{"compound": "titanium aluminide", "space_group": "P4/nmm", "system": "-0.5% axial strain in the [100] direction", "method": "PBEsol", "minimum optical phonon frequency ω_min at the Γ point (imaginary modes negative) [cm^-1]": 103.7}
{"compound": "Mn-Cr-Al compound MnCrAl₂", "space_group": "Fm3̄m", "system": "at the lattice parameters of MnCrGa₂", "method": "LDA", "average nearest-neighbour interatomic distance [Å]": 2.522, "Al-site bond length averaged over the 8 nearest neighbours [Å]": 2.522}
{"compound": "HfSnSi₂O₈", "space_group": "Immm", "method": "MACE-MPA-0 (machine-learned potential)", "remark": "without LO-TO splitting", "highest Γ-point phonon frequency [cm^-1]": 845}
{"compound": "ordered Hg₀.₅Cd₀.₅Cl₂", "system": "atomically thin sheet", "method": "r2SCAN", "computed smallest direct gap [eV]": 3.407}
{"compound": "Pd₃As₂Se₂", "space_group": "C2/m", "method": "MACE-MPA-0 (machine-learned potential)", "ΔEf [eV per atom]": -0.24}
{"compound": "Nb₆AlSiC₄", "space_group": "P6̄m2", "method": "r2SCAN+rVV10", "density of electronic states g(E) within roughly 0.4 eV on either side of the Fermi level [states/eV per atom]": 0.352}
{"compound": "InGa3TeSe3", "space_group": "P3m1", "system": "at 3 GPa", "method": "PBE+D3(BJ)", "average volume per atom [A^3/atom]": 24.8}
{"compound": "Fe-Pt-Mn compound FePtMn₂", "space_group": "F4̄3m", "method": "AM05", "remark": "doubtful: it includes the strain energy of another functional's geometry", "ΔEf [eV per atom]": 0.08}
{"compound": "NdCo₄C (neodymium cobalt carbide)", "space_group": "P6/mmm", "method": "PBE", "ΔEf [eV per atom]": -0.08}
{"compound": "ferrous selenide", "space_group": "Cmme", "system": "-1.5% axial strain in the [010] direction", "method": "LDA", "density of electronic states g(E) within roughly 0.4 eV on either side of the Fermi level [states/eV per atom]": 0.625, "highest spin magnetic moment among all atomic sites [μB]": 1.866}
{"compound": "CoNiGeSi", "space_group": "Pm", "method": "PBE", "density of electronic states g(E) within roughly 0.4 eV on either side of the Fermi level [states/eV per atom]": 0.359}
{"compound": "MgScGaO₄ (magnesium scandium gallium oxide)", "space_group": "R3m", "method": "PBEsol", "minimum optical phonon frequency ω_min at the Γ point (imaginary modes negative) [cm^-1]": 120.0}
{"compound": "Au-Pd compound AuPd", "space_group": "P4/mmm", "system": "at the lattice parameters of AuCu", "method": "PBE", "second-order elastic constant C33 [GPa]": 277.8, "second-order elastic constant C44 [GPa]": 122.3, "Drude plasma energy ħω_p averaged over directions [eV]": 6.767, "intraband plasma energy for polarisation parallel to the basal plane [eV]": 6.907, "ħω_p,c [eV]": 6.479, "direction-averaged ρλ [10⁻¹⁶ Ω m²]": 8.279}
{"compound": "TaHf₂NbGe₄ (tantalum hafnium niobium germanide)", "space_group": "Pmmm", "method": "PBE+D3(BJ)", "average volume per atom [A^3/atom]": 17.3}
{"compound": "SnGeSi6O16", "space_group": "C2", "system": "+2% biaxial strain in the (010) plane", "method": "HSE06@PBE", "computed smallest direct gap [eV]": 5.832}
{"compound": "h-scandium mononitride", "space_group": "P6₃/mmc", "system": "-3% axial strain in the [0001] direction", "method": "PBEsol", "lattice parameter a [Å]": 3.717, "cell length c [Å]": 4.319, "theoretical density [g/cm³]": 3.789, "average nearest-neighbour interatomic distance [Å]": 2.146, "shortest Sc nearest-neighbour distance [Å]": 2.146, "distance from Sc to its farthest first-shell neighbor [Å]": 2.160, "observed": "unstrained ScN (Fm-3m): density 4.298 g/cm³ (X-ray)"}